First-principles data

r2SCAN run on Si dangling bond backed by two O and one Si near the SiO2/Si(110) interface, 1.4 Å into the amorphous SiO2 from interface 1, total charge 0, reaction: Si-H + H′2 → Si-H′ + HH′ (remark: one path at one site in one model; the same calculation in HSE06 missed its lab check) finished: activation barrier in the forward direction = 1.93 eV, back-reaction barrier, E_b,rev = 2.37 eV, reaction energy, ΔE = -0.44 eV
r2SCAN run on V_O defect in the interface region of a-Al2O3 on a-InGaZnO4, 5.1 Å into the amorphous Al2O3 from interface 2, total charge 0, reaction: the O vacancy + H2 → 2 H on its cations (remark: one path at one site in one model; not checked against measurements) finished: activation barrier in the forward direction = 0.57 eV, back-reaction barrier, E_b,rev = 1.66 eV, reaction energy, ΔE = -1.09 eV
HSE06 run on oxygen atom at a regular site near the amorphous SiO2/amorphous InGaZnO4 interface, structural model 2, 1.2 Å into the amorphous InGaZnO4 from interface 1, total charge +1, reaction: O-H → H on another O, sought towards the channel's middle (remark: one path at one site in one model; not checked against measurements) finished: activation barrier in the forward direction = 0.06 eV, back-reaction barrier, E_b,rev = 0.06 eV, reaction energy, ΔE = -0.01 eV
r2SCAN run on regular O atom near the a-HfO2/a-InGaZn4O7 interface, 5.5 Å into the amorphous HfO2 from interface 2, total charge +1, reaction: among the atoms of O-H, a step that breaks O-H, O-Hf, Hf-H and Hf-O and forms Ga-O, O-Hf, O-Hf, Hf-O, Hf-O, Hf-O and O-H (remark: one path at one site in one model; a more direct path may be much lower; not checked against measurements) finished: activation barrier in the forward direction = 0.37 eV, back-reaction barrier, E_b,rev = 1.70 eV
HSE06 run on SiO2 on Si0.75Ge0.25(110) pseudomorphic to Si, Si dangling bond (backed by three Si, a centre of the Pb family) near the interface, 0.7 Å into the Si0.75Ge0.25 from interface 2, total charge +1, reaction: Si-H + H in a bond of the channel → bare Si + H2 (remark: one path at one site in one model; the H2 is bound to the site; an end point may not be fully relaxed; this method missed its lab check) finished: activation barrier in the forward direction = 0.88 eV, back-reaction barrier, E_b,rev = 0.68 eV, reaction energy, ΔE = 0.20 eV
HSE06 run on normal Ga-O bond near the interface of a-Al2O3 on a-InGa3Zn2O8, 0.9 Å into the amorphous InGa3Zn2O8 from interface 2, total charge 0, reaction: Ga-O + H2O → Ga-OH + H-O (remark: one path at one site in one model; the reactants have a lower arrangement; not checked against measurements) finished: activation barrier in the forward direction = 0.16 eV, reaction energy, ΔE = -0.67 eV
HISS run on regular O atom near the a-HfO2/a-In2O3 interface, 0.5 Å into the amorphous In2O3 from interface 2, total charge +1, reaction: O-H → H on another O, sought towards the channel's middle (remark: one path at one site in one model; not checked against measurements) finished: activation barrier in the forward direction = 0.48 eV
HISS run on In DB (neighbors: 2 As, 1 O) near the HfO2/InAs(001) interface (In-terminated InAs), 0.3 Å into the InAs from interface 1, the upper cation-terminated (001) face of InAs against HfO2, total charge 0, reaction: In-H → bare In + H in a nearby bond (remark: one path at one site in one model; the bonds that change differ from those named; not checked against measurements) finished: activation barrier in the forward direction = 1.60 eV, back-reaction barrier, E_b,rev = 0.23 eV, reaction energy, ΔE = 1.37 eV
LC-ωPBE run on an O vacancy near the interface of orthorhombic Hf0.5Zr0.5O2(100) on amorphous SiO2, 1.8 Å into the amorphous SiO2 from interface 1, total charge 0, reaction: Si-Si + a free H atom → Si• + H-Si, or a bridge of H (remark: one path at one site in one model; an end point may not be fully relaxed; may include a change elsewhere in the stack; not checked against measurements) finished: activation barrier in the forward direction = 0.06 eV
HISS run on C dangling bond (backed by three Si) near the interface of nitrided SiO2 on 4H-SiC(11-20), 0.7 Å into the 4H-SiC from interface 2, total charge 0, reaction: C• + H2 → C-H + H (remark: one path at one site in one model; the same calculation in HSE06 missed its lab check) finished: activation barrier in the forward direction = 0.65 eV, back-reaction barrier, E_b,rev = 0.60 eV, reaction energy, ΔE = 0.05 eV
LC-ωPBE run on Ga dangling bond (two As and one O neighbours) near the interface of Al2O3 on Ga-terminated GaAs(001), 0.5 Å into the GaAs from interface 2, the lower cation-terminated (001) face of GaAs against Al2O3, total charge 0, reaction: Ga• + H2 → Ga-H + H (remark: one path at one site in one model; the released atom ends up bonded, not free; not checked against measurements) finished: activation barrier in the forward direction = 0.65 eV, back-reaction barrier, E_b,rev = 1.00 eV, reaction energy, ΔE = -0.35 eV
HSE06 run on regular O atom near the a-HfO2/a-InGaZnO4 interface, 1.8 Å into the amorphous HfO2 from interface 1, total charge +1, reaction: O-H → H on another O, sought towards the channel's middle (remark: one path at one site in one model; not checked against measurements) finished: activation barrier in the forward direction = 0.28 eV, back-reaction barrier, E_b,rev = 0.53 eV, reaction energy, ΔE = -0.25 eV
HISS run on Si dangling bond (two Si and one O back bonds) near the interface of HfO2 on Si(001) with a SiO2 interlayer, 0.6 Å into the Si from interface 1, the upper (001) face of Si against SiO2, total charge 0, reaction: Si• + H2O → Si-OH + H (remark: one path at one site in one model; the molecule starts bonded to another atom; the released atom ends up bonded, not free; an end point may not be fully relaxed; not checked against measurements) finished: activation barrier in the forward direction = 2.30 eV
HSE06 run on threefold-coordinated Ge atom with one dangling bond and three Ge neighbours, near the interface between GeO2 and Ge(001), 1.5 Å into the Ge from interface 2, total charge 0, reaction: Ge-H → bare Ge + H in a nearby bond (remark: one path at one site in one model; not checked against measurements) finished: activation barrier in the forward direction = 2.03 eV, back-reaction barrier, E_b,rev = 0.64 eV, reaction energy, ΔE = 1.39 eV
r2SCAN run on an O vacancy near the interface of amorphous Al2O3 on amorphous In3GaZn2O8, 1.4 Å into the amorphous Al2O3 from interface 2, total charge +1, reaction: H in the O vacancy → the vacancy + H on a nearby anion (remark: one path at one site in one model; not checked against measurements) finished: activation barrier in the forward direction = 2.01 eV
HISS run on Si dangling bond back-bonded to three N atoms near the interface of Si3N4 on the polar faces of Al0.25Ga0.75N, 1.0 Å into the amorphous Si3N4 from interface 2, the N face, (000-1), of Al0.25Ga0.75N against Si3N4, total charge 0, reaction: among the atoms of Si• + HCl, a step that breaks N-Si and Si-H and forms N-H and Si-Cl (remark: one path at one site in one model; a more direct path may be much lower; the dangling bond's spin starts on another atom; not checked against measurements) finished: activation barrier in the forward direction = 1.11 eV
HISS run on O vacancy near the interface of a-Al2O3 on In2O3(001) in the bixbyite (Ia-3) structure, 2.5 Å into the bixbyite In2O3 from interface 2, total charge +1, reaction: H in the O vacancy → the vacancy + H on a nearby anion (remark: one path at one site in one model; not checked against measurements) finished: activation barrier in the forward direction = 2.07 eV
r2SCAN+rVV10 run on V_O defect in the interface region of a-HfO2 on a-Al2O3, 5.0 Å into the amorphous Al2O3 from interface 1, total charge 0, reaction: the O vacancy + H2 → 2 H on its cations (remark: one path at one site in one model; may include a change elsewhere in the stack; not checked against measurements) finished: activation barrier in the forward direction = 0.53 eV, back-reaction barrier, E_b,rev = 3.63 eV, reaction energy, ΔE = -3.11 eV
RPBE run on normal Al-O bond near the interface of a-Al2O3 on a-InGaZn4O7, 0.9 Å into the amorphous Al2O3 from interface 1, total charge 0, reaction: Al-O + H2 → Al-H + H-O (remark: one path at one site in one model; the reactants have a lower arrangement; not checked against measurements) finished: activation barrier in the forward direction = 0.86 eV, reaction energy, ΔE = 0.35 eV
HISS run on Si dangling bond back-bonded to three N atoms near the interface of Si3N4 on the polar faces of GaN, 1.0 Å into the amorphous Si3N4 from interface 2, the N face, (000-1), of GaN against Si3N4, total charge 0, reaction: Si-H + H′2 → Si-H′ + HH′ (remark: one path at one site in one model; not checked against measurements) finished: activation barrier in the forward direction = 2.03 eV, back-reaction barrier, E_b,rev = 2.70 eV, reaction energy, ΔE = -0.67 eV
HSE06 run on near-interface Ge dangling-bond defect backed by one Ge and two Si at SiO2 on relaxed Si0.25Ge0.75(001), 1.4 Å into the Si0.25Ge0.75 from interface 1, total charge 0, reaction: Ge• + H2O → Ge-OH + H (remark: one path at one site in one model; the released atom ends up bonded, not free; not checked against measurements) finished: activation barrier in the forward direction = 1.52 eV, back-reaction barrier, E_b,rev = 0.95 eV, reaction energy, ΔE = 0.57 eV
r2SCAN+rVV10 run on normal Si-O bond near the interface of a-La2O3 on a-SiO2, 2.7 Å into the amorphous SiO2 from interface 1, total charge 0, reaction: Si-O + a free H atom → Si• + H-O (remark: one path at one site in one model; an end point may not be fully relaxed; may include a change elsewhere in the stack; more than one step, with one saddle converged; the path dips below its start; not checked against measurements) finished: activation barrier in the forward direction = 0.11 eV
r2SCAN run on regular O atom near the interface of amorphous Al2O3 on ZnO(11-20), 3.1 Å into the amorphous Al2O3 from interface 1, total charge +1, reaction: O-H → H on another O, sought towards the channel's middle (remark: one path at one site in one model; not checked against measurements) finished: activation barrier in the forward direction = 1.11 eV, back-reaction barrier, E_b,rev = 0.74 eV, reaction energy, ΔE = 0.37 eV
RPBE run on threefold-coordinated Si atom with one dangling bond and three Si neighbours, near the interface between Al2O3 and Si(001), 0.9 Å into the Si from interface 1, the upper (001) face of Si against Al2O3, total charge 0, reaction: Si• + HF → Si-F + H (remark: one path at one site in one model; the start was held apart, and is no minimum; the released atom ends up bonded, not free; more than one step, with one saddle converged; the path dips below its start; not checked against measurements) finished: activation barrier in the forward direction = 0.50 eV
HSE06+D3(BJ) run on V_S near the interface of amorphous HfO2 deposited on monolayer MoS2, 1.5 Å into the monolayer MoS2 from interface 1, total charge 0, reaction: the S vacancy + H2 → 2 H on its cations (remark: one path at one site in one model; a lower spin state wasn't relaxed; not checked against measurements) finished: activation barrier in the forward direction = 0.32 eV, back-reaction barrier, E_b,rev = 1.00 eV
r2SCAN run on N(Si)2 dangling-bond defect near the Si(001)/Si2N2O interface, 0.9 Å into the amorphous Si2N2O from interface 1, total charge +1, reaction: among the atoms of N-H + H on an anion, a step that breaks Si-H, Si-Si, Si-H and N-H and forms Si-Si, Si-N and H-H (remark: one path at one site in one model; a more direct path may be much lower; an end point may not be fully relaxed; more than one step, with one saddle converged; the path dips below its start; not checked against measurements) finished: activation barrier in the forward direction = 0.96 eV
HISS run on normal Hf-O bond near the interface of a-HfO2 on a-InGa3Zn2O8, 1.6 Å into the amorphous HfO2 from interface 2, total charge 0, reaction: Hf-O + HF → Hf-F + H-O (remark: one path at one site in one model; the start was held apart, and is no minimum; a doubtful saddle; no saddle lies above both ends; more than one step, with one saddle converged; not checked against measurements) finished: activation barrier in the forward direction = 0.00 eV
r2SCAN run on Si4O5N2/Si(001), Si dangling bond (backed by three Si, a centre of the Pb family) near the interface, 0.9 Å into the Si from interface 1, total charge 0, reaction: Si-H + HF → Si-F + H2 (remark: one path at one site in one model; the reactants have a lower arrangement; not checked against measurements) finished: activation barrier in the forward direction = 1.32 eV, reaction energy, ΔE = -0.64 eV
RPBE run on vacant O site near the interface of (001)-oriented monoclinic HfO2 on amorphous SiO2, 2.5 Å into the monoclinic HfO2 from interface 1, total charge 0, reaction: among the atoms of the O vacancy + H2, a step that breaks Hf-H and forms Hf-H and Hf-H (remark: one path at one site in one model; a more direct path may be much lower; the start was held apart, and is no minimum; a doubtful saddle; no saddle lies above both ends; not checked against measurements) finished: activation barrier in the forward direction = 0.00 eV
HISS run on O vacancy near the amorphous Al2O3/β-Ga2O3(-201) interface, 1.0 Å into the amorphous Al2O3 from interface 2, total charge +1, reaction: H in the O vacancy → the vacancy + H on a nearby anion (remark: one path at one site in one model; not checked against measurements) finished: activation barrier in the forward direction = 3.18 eV, back-reaction barrier, E_b,rev = 0.25 eV, reaction energy, ΔE = 2.93 eV
HISS run on N(Si)2 dangling-bond defect near the Si(001)/Si3N4 interface, 1.6 Å into the amorphous Si3N4 from interface 1, total charge +1, reaction: among the atoms of N-H + H on an anion, a step that breaks Si-Si, N-H and N-H and forms Si-N, Si-H and N-H (remark: one path at one site in one model; a more direct path may be much lower; more than one step, with one saddle converged; a lower spin state wasn't relaxed; not checked against measurements) finished: activation barrier in the forward direction = 4.20 eV, back-reaction barrier, E_b,rev = 4.80 eV